Computed values

HSE06 predicts that the Se-for-N substitution at a threefold N bonded to three Ga, close to the interface between Si3N4 and the polar faces of GaN (1.0 Å into the GaN from interface 2, the N face, (000-1), of GaN against Si3N4) (remark: one site in one model; not checked against measurements) has a passivation reaction energy (negative if exothermic) exchanging atoms with trigonal Se and N2 molecules (Fermi level at mid-gap of GaN) of -0.50 eV.